First-principles data

At the harmonic transition-state theory on optB88-vdW//rev-vdW-DF2 level, the surface reaction Co(CO)(NO)_ads → Co(NO)_ads + CO_ads at the Al/Co-terminated (110) surface of CoAl (remark: the same calculation in rev-vdW-DF2 missed its lab check on barriers; a ligand is bound by another atom than usual) shows a log10 of the rate constant of the forward reaction in s⁻¹ at 200 °C of 11.1, a log10 of the rate constant of the forward reaction in s⁻¹ at 300 °C of 11.7 and a log10 of the rate constant of the forward reaction in s⁻¹ at 400 °C of 12.1.

According to HSE06 on r²SCAN geometries, Al substituting for Ga at the As core of a 90° Shockley partial in gallium arsenide GaAs in F4̄3m, cubic (Burgers vector 1/6⟨112⟩, line along ⟨110⟩, glide plane (111), core structure: glide set, with the double-period reconstruction, one defect per 16.0 Å of line) (remark: not checked against measurements) has a lowest-formation-energy charge state in the dislocation core, EF at midgap of 0.00 e, a most stable charge state in the bulk with the Fermi level at mid-gap of 0.00 e and a 0/-3 charge-state transition energy at the dislocation core, referenced to the bulk valence band edge of 0.94 eV.

At the r²SCAN on HSE06 geometries level, an Ir-on-Si substitution in α-quartz SiO₂ (charge -1, spin 1, about C2 symmetry, nucleus: Ir with 4 O at 1.94 to 1.95 Å, part of the defect and with the most spin) (remark: transition-metal guests' couplings missed their lab check; the orbital term is left out, and may be large; the isotropic part lacks core polarization; in a test radical the isotropic part was over 25% off the all-electron value) shows an anisotropic ¹⁹³Ir hyperfine constant b (A∥ = a + 2b) of 6.24 MHz.

According to DD-r²SCAN, Mg on Si's site next to interstitial C in 4H-SiC in P63mc (on the quasi-cubic site of Si, net spin 0 μB at charge +2 and 1 μB at charge +1, in a metastable form at charge +1) (remark: the same atoms are lower as another defect; such values missed their lab check) has a photoluminescence linewidth at 0 K for recombination of a conduction-band electron with the defect in charge state +2 of 0.39 eV and a luminescence band width at 0 K for capture of a hole by the defect with charge +1 of 0.40 eV.

According to DFT (PBEsol), a single Fe atom adsorbed at an A-type, square-microfaceted step of Cu(111) has a step-foot site energy referenced to the terrace of -0.807 eV.

At the HSE06 hybrid DFT level, antisite Ga on the Sb sublattice adjacent to antisite Ga on the Sb sublattice in gallium antimonide GaSb (in its lowest form at each charge) (remark: not checked against measurements) shows a formation energy relative to the unstrained crystal at +1.5% hydrostatic volume strain, charge -2, Fermi energy at the valence band edge of 44 meV, a change in defect formation energy at +2% biaxial strain in the (001) plane, most favorable orientation, charge state -2, Fermi level at the VBM of -279 meV and an E_form(ε = +1%) − E_form(ε = 0), uniaxial σ ∥ [110], q = -2, EF = EV, lowest-energy orientation of -72 meV.

According to RPBE//rev-vdW-DF2, AlH3(N(CH3)3) adsorbed on Al/Ni-terminated NiAl(110) precovered with 0.6 iPr-amd per nm² (1.64 nm² cell, iPr-amd: N,N'-diisopropylacetamidinate) (remark: the same calculation in rev-vdW-DF2 missed its lab check on clean surfaces; the clean surface's cell may differ in width) has a weakening of adsorption relative to the clean surface (positive if weaker) of 0.10 eV.

At the RPBE//rev-vdW-DF2 level, adsorbed CH₂OH on Ir(111) with preadsorbed Cl at 7.8 atoms/nm² (1.03 nm² cell) (remark: the same calculation in rev-vdW-DF2 missed its lab check on clean surfaces; the layer rearranges into a higher form than its reference, and a lower one may exist; the search may have missed a lower arrangement of the layer) shows a formation energy w.r.t. CH₄(g) + H₂O(g) + H₂(g) of 2.45 eV and a weakening of adsorption relative to the clean surface (positive if weaker) of 0.84 eV.

According to HSE06 on r²SCAN geometries, an O atom (neighbours Ga at 1.82 Å (which has 4 O), Ga at 1.88 Å (4 O), In at 2.22 Å (6 O); 1.54 Å from the defect) at an O vacancy with one H 4.4 Å away (charge +1; as H on metal; the missing O was bonded to 2 Ga and 1 Zn; the metals nearest to the vacant site are Ga at 1.8 Å, Ga at 2.0 Å, Zn at 2.7 Å, Zn at 2.9 Å and Zn at 3.2 Å) in InGaZnO₄ quenched into the amorphous state at 3 K ps⁻¹ (remark: such values missed their lab check; a learned potential made the glass) has a nuclear quadrupole coupling constant C_Q of ¹⁷O of 3.67 MHz and an asymmetry parameter η of the electric field gradient tensor of 0.44.

At the r²SCAN+rVV10//rev-vdW-DF2 level, an adsorbed H atom on the Si-terminated NbSi₂(101̄2) surface precovered with 3.9 N(CH₃)₂/nm² (1.53 nm² cell) (remark: the same calculation in rev-vdW-DF2 missed its lab check on clean surfaces) shows a H₂(g)-referenced formation energy of -0.51 eV and a weakening of adsorption relative to the clean surface (positive if weaker) of 0.03 eV.

According to PBEsol on HSE06 geometries, Al on Zr's site next to La on Zr's site in monoclinic ZrO2 in P21/c (charge -1, spin 1/2, about C1 symmetry, nucleus: O with 3 Zr at 2.05 to 2.14 Å, 4.8 Å from the atom with the most spin) (remark: this charge is never the stable one) has an isotropic hyperfine interaction with the oxygen-17 nucleus of -3.53 MHz, a ¹⁷O anisotropic hfi parameter (A∥ − a)/2 of -4.16 MHz, an e²qQ/h for ¹⁷O of -0.33 MHz and a Voronoi spin population of the atom of 0.026 electrons.

At the r²SCAN molecular dynamics level, one impact of a neutral 50 eV Ar atom on bare MgO(100) (incident along the normal, on a line that passes 0.62 Å from O at the top and 1.48 Å from Mg at the top, slab at 0 K) (remark: one trajectory, not a mean) shows a final KE of the retained atoms (t = 351 fs) of 8.68 eV, a final potential energy gain after 351 fs of 22.11 eV and a cumulative energy removed by heat-bath damping at the end of the run (t = 351 fs) of 16.97 eV.